1. Ba₂SiO₂S₂ (010) (P2₁/m, No. 11), film thickness 9.1 Å: DFT-PBEsol electron affinity χ 2.41 eV
2. CuZrF₆ (001) (C2/m, No. 12), film thickness 12.4 Å: mBEEF electron affinity χ 7.37 eV
3. GaAl₄As₂Sb₃ (010) (Cm, No. 8), film thickness 8.4 Å: DFT (LDA) electron affinity χ 4.33 eV
4. RbTlI2 (R-3m), (10-10) surface, 4.3 Å film: DFT-HSE06 electron affinity χ 3.19 eV
5. Mg₂MnCl₆ (C2/m, No. 12), atomically thin sheet, 2 layers thick: HISS electron affinity χ 2.54 eV
6. Tl₂ZnF₄ (001) (I4/mmm, No. 139), film thickness 13.8 Å: HISS electron affinity χ 1.67 eV
7. FeP4 (C2221), (010) surface, 10.1 Å film: HISS electron affinity χ 3.53 eV
8. Cd2HgS2Se (Imm2), (010) surface, 6.3 Å film: mBEEF electron affinity χ 4.37 eV